Calculated properties

CdMnSe2 (Cm), (001) biaxial strain, ε = +0.8%
functional: DFT-LDA
net magnetization: 0.00 Bohr magnetons per atom

MgCo2Pb (P4/mmm), same cell size and shape as MgCo2Sn
functional: GGA-PBEsol
net magnetization: 0.00 Bohr magnetons per atom

YbMn2Pb2 (I4/mmm)
functional: GGA-PBEsol
remark: not the ground state; 4f moments left out
net magnetization: 1.03 Bohr magnetons per atom

TiMnPt2 (P4/mmm), same cell size and shape as ZrMnPt2
functional: MS2
remark: doubtful
net magnetization: 0.72 Bohr magnetons per atom